| crystal | space group | functional | remark | result |
|---|---|---|---|---|
| YNiBC | P4/nmm, No. 129 | r2SCAN with spin–orbit coupling | The undoped crystal's own electrons and holes change the coefficient by 10 μV/K or more up to 10²¹ per cm³ at 300 K, up to 10²¹ at 600 K and up to 10²¹ at 900 K, and the second set's often at heavier doping and lower temperature too. Those values, of which some even have their sign reversed, hang on the overlap, and on giving electrons and holes the same relaxation time. r2SCAN can close a real gap. HSE06 gives these bands no gap | undoped electrical conductivity over relaxation time at 300 K 230 ×10¹⁸ per Ω m s; undoped electrical conductivity over relaxation time at 600 K 230 ×10¹⁸ per Ω m s; undoped electrical conductivity over relaxation time at 900 K 230 ×10¹⁸ per Ω m s |
| stannite Cu₂ZnSiS₄ | - | r2SCAN | - | Δa/a_0 in percent at a ΔV/V_0 of 1% 0.33; percentage change in lattice constant c for a volume change of 1% 0.35 |
| Ba₂Mg₂As₂O | C2/m, No. 12 | r2SCAN with spin–orbit coupling | - | Seebeck coefficient α at 900 K without doping -519 μV K⁻¹ |
| chalcopyrite CuGaS₂ | I4̄2d, No. 122 | r2SCAN | signs depend on the cell's orientation | second-order nonlinear coefficient d14 14.4 pm/V |
| Ca₆Co(CN₂)₂N₃ | P2₁2₁2, No. 18 | r2SCAN and PBEsol+U | - | ε_∞ 5.36; ε_ionic 8.72; refractive index (RI) 2.31; Δn 0.225; reflectance in the transparent region below the gap 0.157; optical polarizability 33.2 Å³ per formula unit |
| CsCuNpS₃ | Cmcm, No. 63 | r2SCAN+rVV10 | - | √⟨u²⟩ per Cartesian component for Cs at 298 K 0.131 Å; √⟨u²⟩ per Cartesian component for Cu at 298 K 0.111 Å; √⟨u²⟩ per Cartesian component for Np at 298 K 0.082 Å; √⟨u²⟩ per Cartesian component for S at 298 K 0.096 Å |
| SrTi(BO₃)₂ | R3̄, No. 148 | r2SCAN | - | maximum phonon frequency 1401 1/cm; zone-center wavenumber ν_LO of the highest longitudinal mode 1400 1/cm; mean phonon frequency 517 1/cm; Debye temperature from the first moment of the phonon density of states 991 K; largest gap in the vibrational density of states (VDOS) 205 1/cm; vibrational zero-point energy 96.1 meV per atom |
| Ta3W(PO4)6 | R3 | r2SCAN+U and HSE06 | - | highest polar longitudinal optical phonon frequency 1282 1/cm |